DFT results

crystal	symmetry	system	functional	remark	calculated band gap [eV]
MnBe5Te6	Cm	-	DFT-LDA	-	0.61
(110) Ti2V2Mn surface	I4/mmm	8.5 Å thick	WC	-	0.00
Nb2Ru	P-3m1	-	WC	-	0.00
Mg2La4HgSn	Pmmm	-	HSE06 hybrid DFT	-	0.00
Sr2NiPdIn2	Pmn2_1	-	r2SCAN meta-GGA	-	0.00
FeCo4Cu3	Pmmm	-	PBEsol+DMFT	-	0.00
(100) InGa3Al2P6 surface	C2	17.6 Å thick	r2SCAN+D3(BJ)-ATM	-	1.39
LiHSe	Ama2	-	DFT (PBEsol)	-	2.50
CsCdAs	-	slab model of the (100) surface, thickness t ≈ 9 Å (ordered-cell indices), P substitution at the outermost As sites	HSE06 hybrid DFT	-	1.04
ordered Ta0.5Nb0.5Ru3	P4/mmm	-	optB88-vdW	-	0.00
Cu3AgBi2O8	P-1	-	HSE06 hybrid DFT	doubtful	0.66
CaCuIn	P-62m	-	HSE06 hybrid DFT	-	0.00
Ta5Nb4Pt	-	(110) film, about 9 Å thick ({110} on the underlying cubic axes), with V for the outermost Nb	r2SCAN meta-GGA	-	0.00
(001) VMo11 surface	Immm	13.2 Å thick	HSEsol	-	0.00
LaCu3Ge2	P63/mmc	-	HSE12	-	0.00
(110) HfNb2CN2 surface	I4mm	6.7 Å thick	r2SCAN+SOC	-	0.00